Simulation summary

GGA-PBEsol gives Cu4Cd2HfSnS8 (Amm2) (uniaxial strain ∥ [100]: -1.6%) an energy relative to the unstrained cell of 1.215 meV/atom and a uniaxial stress, positive in tension of -1.112 GPa.
rSCAN predicts that Bi2O2S (Pnnm) ((100) biaxial strain, ε_∥ = +1.5%, ε_⊥ = 0) has a calculated smallest direct gap of 1.565 eV.
rev-vdW-DF2 predicts that Sr2CaBr6 (C2/m) (uniaxial strain ∥ [001]: +1.5%) has an energy relative to the unstrained cell of 0.707 meV/atom and a uniaxial stress, positive in tension of 0.443 GPa.
r²SCAN gives K5AgO2Se (P4/mmm) (uniaxial strain ∥ [001]: -1%) (remark: doubtful) a hole mass (harmonic mean over directions) of 2.194 m_e.
EAM (force field) gives W2Cu5Pt7Au2 (I-42m) a bulk modulus of 213 GPa.
MACE-MPA-0 (machine-learned potential) predicts that YTiGe (P4/nmm) has an elastic constant C44 of 55.47 GPa, a Poisson's ratio (Hill average) of 0.230, a longitudinal speed of sound in a polycrystal of 5.286 km/s, a transverse speed of sound in a polycrystal of 3.130 km/s and an elastic Debye temperature of 374.7 K.
GGA-PBEsol predicts that Mn2Fe3Pd2Ni3 (P4/mmm) (lattice parameters set to Mn2Fe3Co2Ni3 values) has a net moment of 1.13 μB/atom.
LDA (VWN) predicts that GdBi2O4Cl (P4/mmm) ((001) in-plane biaxial strain of -3%) has a net moment of 0.88 μB/atom.
r2SCAN+rVV10 predicts that ordered Mg0.5Zn0.5MoN2 (P-3m1) (uniaxial ε_[0001] = -3.6%, ε_⊥ = 0) has a calculated smallest direct gap of 2.069 eV.
N12-SX predicts that NaAgMnTe2 (Cm) has a net moment of 0.00 μB/atom.
M11 predicts that Mg3BN3 (P4/mmm) ((100) in-plane biaxial strain of -0.75%) has a calculated band gap of 6.12 eV.
r2SCAN+D3(BJ) predicts that In2Ga4TeS3Se2 (Cm) ([010], [001] shear strain component = +3%) has a hole mass (harmonic mean over directions) of 0.822 m_e, an energy relative to the unstrained cell of 0.717 meV/atom and a shear stress of 0.309 GPa.